DFT results

Gd3NdGe4O14(11-20) (space group R-3m) was studied in r2SCAN, where its surface energy equals 1.14 J/m2. Within r2SCAN, Ga4GeAs3(211) (space group P-43m) is found to have a surface energy of 0.77 J/m2. VNiAgO4(201) (space group Pnma) was studied in r2SCAN+U, where its surface energy equals 0.84 J/m2. TcReW2(110) (space group Fm-3m) was studied in PBEsol, where its surface energy equals 3.15 J/m2. The (11-20) surface of MgCdInAsSe2 (space group P63mc) was studied in r2SCAN, where its surface energy equals 0.45 J/m2. Al3Hf2(001) (space group Fdd2) was studied in r2SCAN, where its surface energy equals 2.16 J/m2. Within r2SCAN, the (031) surface of TaReB (space group Ima2) is found to have a surface energy of 3.23 J/m2. TiNiTl2O6(11-2) (space group P21/c) was studied in r2SCAN, where its surface energy equals 0.95 J/m2. TiSi3C4(10-16) (space group P3m1) was studied in r2SCAN (remark: may be polar), where its surface energy equals 2.69 J/m2. PbRbF3(01-12) (space group R3c) (alternate slab termination) was studied in r2SCAN, where its surface energy equals 0.22 J/m2. The (0001) surface of Ag5Au5Ga2Al33N35 (space group P3m1) was studied in r2SCAN, where its surface energy equals 0.86 J/m2. Within r2SCAN, TiAlSrNaO5(110) (space group C2) is found to have a surface energy of 1.20 J/m2. Within r2SCAN, AlZnON(012) (space group I212121) is found to have a surface energy of 1.87 J/m2. Zn3Co(10-11) (space group R3) was studied in r2SCAN, where its surface energy equals 1.32 J/m2. Within r2SCAN, Co3MnY2(11-23) (space group R-3m) is found to have a surface energy of 1.42 J/m2. Within r2SCAN, the (110) surface of Rb2CuVO4 (space group Pmn21) is found to have a surface energy of 0.14 J/m2. SnIn2Cu4(111) (space group Cmcm) was studied in r2SCAN, where its surface energy equals 0.84 J/m2. Within r2SCAN, TaNaO3(02-21) (space group R3c) is found to have a surface energy of 1.27 J/m2. Y2NF3(100) (space group P-4m2) was studied in r2SCAN, where its surface energy equals 0.86 J/m2. The (01-15) surface of CsNaGd2S4 (space group R-3m) was studied in r2SCAN+rVV10, where its surface energy equals 0.65 J/m2. Within r2SCAN, SnMg6Ca3GeSi3(0001) (space group P63) (remark: may be polar) is found to have a surface energy of 1.04 J/m2. Within r2SCAN, RhB(11-21) (space group P-6m2) is found to have a surface energy of 1.52 J/m2. ordered Hf0.25Ti0.75(10-11) (space group P63/mmc) was studied in r2SCAN, where its surface energy equals 2.17 J/m2. Within r2SCAN, the (331) surface of normal spinel Mg2SnO4 (space group Fd-3m) is found to have a surface energy of 1.74 J/m2.